Computed values

Compound; Symmetry; System; Theory; Remark; Result
water-induced splitting of the Si–N linkage of Si(NH2)3-NH2 (a molecular model of silicon nitride) in aqueous media; -; neat H₂O, associative path, 3 added explicit H₂O; LC-ωPBE-D3(BJ)/SMD//B3LYP-D4; this method missed its lab check; "ΔG of the reactant complex vs. separated reactants (25 °C) 9.3 kJ mol⁻¹; activation free energy from the separated reactants to the first transition state (Si–O bond formation) at 25 °C 72.1 kJ mol⁻¹; ΔG(INT1, adduct) at 25 °C relative to separated reactants -10.8 kJ mol⁻¹; second-intermediate free energy referenced to the free reactants (adduct, 25 °C) -8.1 kJ mol⁻¹; Gibbs energy of the Si–N cleavage transition state (TS2) at 25 °C measured from the reactants at infinite separation -5.5 kJ mol⁻¹; G_rel of the product complex (25 °C, reference: infinitely separated reactants) -67.0 kJ mol⁻¹"
the reaction BC* → B* + C* on Si-terminated TaSi2(10-12); -; -; rev-vdW-DF2; this method missed its lab check; activation barrier relative to the adsorbed reactant 1.53 eV
amorphous form of Ga2O3; -; "O atom (bonded to 3 Ga; 2.70 Å from the defect) at interstitial H (charge -1; as a hydroxyl; nearest metals Ga at 2.4 Å, Ga at 2.7 Å, Ga at 2.8 Å, Ga at 2.9 Å and Ga at 3.1 Å)"; HSE06 on r2SCAN geometries; "such values missed their lab check; a learned potential made the glass; metals trap two of the electrons, and in HSE06 such forms are almost never as stable as charge +1"; electric quadrupole coupling constant C_Q of the O-17 nucleus 6.01 MHz
bare alpha-Al2O3 (0001); -; "surface Al atom (bonded to 3 O, and to O of the adsorbate; 0.3 Å above the adsorbate-free surface's top heavy atom; one of 2 alike) beside intact adsorbed CoCp(CO)2, adsorbate coverage of 0.73 per nm²"; r2SCAN on r2SCAN+rVV10 geometries; -; "net Bader charge of the aluminum atom in the ground state 2.48 e; Bader charge of Al with the core hole (hole charge included) 2.96 e"
CHCHCHCHCHCC adsorbed on Cu(111); -; -; rev-vdW-DF2; -; "minimum bond length from adsorbed-species carbon to surface copper 1.97 Å; maximum C-C bond length within the adsorbate 1.41 Å"
bare NiSi(010), in the setting Pnma, whose b is the shortest axis; -; "surface Ni atom (bonded to 4 Si, and to Cl of the adsorbate; 0.2 Å above the adsorbate-free surface's top heavy atom) beside intact adsorbed SnCl4, coverage 0.89 per nm²"; PBEsol ΔSCF on r2SCAN+rVV10 geometries; "its lab check passed, but had no case like this; the thin slab distorts; the surface is metastable, as it has a lower form; partly dissociated, with a bond stretched by over 18%; at best metastable, as a reacted form is lower"; Ni 2p3/2 relative binding energy (substrate line set to zero) -0.78 eV
a-InGaZnO4 (low density, 4.75 g/cc); -; "In atom (bonded to 5 O; 2.66 Å from the defect) at interstitial H (charge +1; as a hydroxyl; nearest metals In at 2.5 Å, In at 2.5 Å, Zn at 2.6 Å, In at 2.7 Å and In at 2.7 Å)"; LAK on r2SCAN geometries; "such values missed their lab check, which had only other elements; a learned potential made the glass"; ¹¹⁵In quadrupolar coupling constant C_Q 339 MHz
the product complex of the gas-phase ligand exchange MoOF4 + AlH(CH3)2 → MoH(O)F3 + Al(CH3)2F; -; singlet; ωB97X-D3(BJ); -; "Mo-F internuclear distance for the bond broken in going from reactants to products 4.26 Å; Mo–F Mayer BO (bond cleaved in the reaction) 0.00; Al-H internuclear distance for the bond broken in going from reactants to products 3.13 Å; Al–H Mayer BO (bond cleaved in the reaction) 0.00; Mo-H internuclear distance for the bond formed in going from reactants to products 1.66 Å; Mayer bond order for the molybdenum–hydrogen bond established in the course of the reaction 0.93"
CH3CH2CH3 adsorbed on the Al/Ir-terminated IrAl(110) surface; -; -; detailed balance with unit sticking on rev-vdW-DF2; this method missed its lab check on binding energies; "log10 k_des(200 °C) in s⁻¹ 11.7; log10 k_des(300 °C) in s⁻¹ 12.3; log10 k_des(400 °C) in s⁻¹ 12.6"
InAl7N8; Cm; As at an interstitial site, chemically ordered alloy; r2SCAN with HSE06 band edges; "a lower state may be missing; not converged with the cell's size; the host's gap may be too narrow"; "charge-state transition level (0/1−) referenced to the VBM 3.14 eV; charge-state transition level (0/1−) under the CBM 1.39 eV"
non-crystalline In-Zn oxide of metal composition In:Zn = 1:5; -; "O atom (bonded to 4 Zn; to 5 Zn without the defect; 3.43 Å from the defect) at an O vacancy holding one H (charge +1; as H on metal; the missing O was bonded to 4 Zn; nearest metals Zn at 1.9 Å, Zn at 2.0 Å, Zn at 2.0 Å, Zn at 2.8 Å and Zn at 3.1 Å)"; LAK on r2SCAN geometries; "such values missed their lab check; a learned potential made the glass; the sign means little, as η is near 1"; electric quadrupole coupling constant C_Q of the O-17 nucleus -2.66 MHz
the gas-phase reaction SiF2(OH)2 → SiF(OH)2 + F; -; -; a collision-limit estimate on ωB97M(2)//PBE0-D3(BJ); not checked against measurements; "common logarithm of an upper bound on the high-pressure-limit rate constant in s⁻¹ at 200 °C -57.4; common logarithm of an upper bound on the high-pressure-limit rate constant in s⁻¹ at 300 °C -44.4; common logarithm of an upper bound on the high-pressure-limit rate constant in s⁻¹ at 400 °C -35.2"
hydroxylated monoclinic ZrO2(-111) facet bearing 4.5 bridging OH groups per square nanometer; -; reaction butanal → butanal* (bound by its C and its O), at a gas pressure of 10 Pa, in a 1.33 nm² simulation cell; transition-state theory on optB88-vdW//r2SCAN+rVV10; "r2SCAN+rVV10 missed its lab check on sticking probabilities; includes a rearrangement of the surface; the product can fall back, so it assumes a further step that takes 1 s; with estimated vibrations"; "log10(r_net / s⁻¹) per site at 150 °C, competing reactions neglected -3.1; log10(r_net / s⁻¹) per site at 250 °C, competing reactions neglected -5.2; log10(r_net / s⁻¹) per site at 350 °C, competing reactions neglected -6.7; log10(r_net / s⁻¹) per site at 450 °C, competing reactions neglected -7.8"
gas-phase reaction Al(CH3CH(CH2)CH3)3 → AlH(CH3CH(CH2)CH3)2 + CH3C(CH2)CH3; -; -; ωB97M-V//PBE0-D3(BJ); "this method missed its lab check on main-group barriers; the saddle lies below the separated products"; ΔH‡_298 (single step) 106.8 kJ mol⁻¹
amorphous SiO2 surface bearing 4.1 OH groups per nm²; -; "reaction O-H* + CoCp2 → O-Co(C5H5)* + CpH (CoCp2 = bis(cyclopentadienyl)cobalt) at a full inhibitor layer of acetic acid (bound by AcOH + OH* → C2H3O2* + H2O; 3.4 per nm²), at a gas pressure of 10 Pa, in a 1.45 nm² simulation cell"; transition-state theory on r2SCAN+rVV10; "not checked against measurements; an unconfirmed saddle; one patch of a glass that a learned potential made; the slab has a lower form; with estimated vibrations"; "Arrhenius parameter Ea for the rate constant from the adsorbed state at 250 °C 1.50 eV; log10 of the forward prefactor in s⁻¹ at 250 °C, with the adsorbed state as the initial state 10.9; log10 of the first-order rate constant for reaction of the adsorbed species, in s⁻¹, at 250 °C -3.6; decadic logarithm of the reverse reaction rate constant, k in s⁻¹, at 250 °C 10.1; log10 of the reactive sticking coefficient at 250 °C -15.0"
gaseous MoH(O)Cl2; -; -; ωB97M-V//ωB97X-D3(BJ); -; ground-state spin multiplicity 2
gaseous WCl4; -; name: tungsten tetrachloride; ωB97M-V//ωB97X-D3(BJ); -; spin multiplicity of the ground state 3
the reaction BH2OC(CH3)(CHC(CH3)(O))* → acac* + BH2* on Ni(111); -; acac: acetylacetonate; rev-vdW-DF2; not checked against measurements; ΔEr (each adsorbed species calculated separately) 0.32 eV
native oxide of tungsten, modeled as amorphous WO3 with 4.1 OH per nm²; -; bis(cyclopentadienyl)dimethylhafnium adsorbed, 1.46 nm² surface unit cell; transition-state theory on optB88-vdW//r2SCAN+rVV10; "not checked against measurements; one patch of a glass that a learned potential made"; "Arrhenius Ea for molecular desorption at 250 °C 0.99 eV; log10 of the molecular desorption rate constant in s⁻¹ at 150 °C 6.0; log10 of the molecular desorption rate constant in s⁻¹ at 250 °C 8.3; log10 of the molecular desorption rate constant in s⁻¹ at 350 °C 9.8; log10 of the molecular desorption rate constant in s⁻¹ at 450 °C 10.8"
[Ru(NH3)4(H2O)2]²⁺ in aqueous solution; -; octahedral, S = 0; B3LYP-D4/C-PCM with 12 explicit outer waters; -; "dav(Ru–N_ammine) 2.129 Å; average Ru–O distance to the coordinated water molecules 2.208 Å; nHB donated to outer-shell waters 7; number of hydrogen bonds donated to the solute by outer-shell water molecules 2"
unsupported 6-cation-layer HfO2 (001) slab cleaved from the monoclinic P21/c phase; -; bare slab subjected to a biaxial strain of +3%; HSE06 on r2SCAN+rVV10 geometries; "not checked against measurements; the k-mesh can miss a band edge"; EA (bulk band edge, mean of both faces) 2.67 eV
bare (10-10) face of AlN; -; "C atom (in C2H6N; bonded to 3 H and N; one of 2 alike) of reacted SiH(NMe2)3 (split into C4H13N2Si (on Al and N) and C2H6N (on Al)), adsorbate coverage of 1.08 per nm²"; PBEsol ΔSCF on r2SCAN+rVV10 geometries; "its lab check passed, but had no case like this; other products may be lower"; carbon 1s ionisation energy referred to the adsorbate-free surface's vacuum level after calibration against a single measured line 290.09 eV
wz-Al0.75Sc0.25N:Mg,Si with 2.08% Mg and 2.08% Si as percentages of all cation sites; -; stress-free, Al34Sc12SiMgN48 SQS supercell, one configuration; r2SCAN+rVV10; -; "cell volume normalized per cation site 22.47 Å³; lattice constant ratio (c/a) 1.556; average internal parameter u 0.3903"
gas-phase reaction Ga(NEt2)3 → Ga(NHEt)(NEt2)2 + C2H4; -; -; r2SCAN-D4//PBE0-D3(BJ); not checked against measurements; ΔH^‡(298 K), single step 254.9 kJ mol⁻¹